Simulation summary

We ran GGA-PBEsol on Zn2GeSiN4 in Pc (+0.75% biaxial strain in the (001) plane) and found that its hole effective mass (harmonic mean over directions) is 1.066 m_0, its strain energy per atom is 1.375 meV/atom and its ⟨σ$_{∥}$⟩ (tension positive) is 2.857 GPa.
We ran PET-OMat-S (machine-learned potential) on Hg$_{4}$PbS$_{5}$ in Imm2 (remark: without LO-TO splitting) and found that its ω$_{max}$(Γ) is 248 1/cm.